Formula  System  Method  Remark  Closest F–Mo contact distance to the surface [Å]  Distance from F to the farthest surface Mo atom bonded to it [Å]  Height along the surface normal, measured from the adsorbate-free slab's topmost heavy atom [Å]
p(2×1)-O/Mo(110) (0.5 ML, threefold hollow)  F atom (bonded to 3 Mo of the surface) of reacted SF6 (split into F3S (on O) and 3 × F (on Mo)), adsorbed at a surface density of 0.89 × 10¹⁴ per cm²  r²SCAN+rVV10  other products may be lower  2.09  2.37  0.3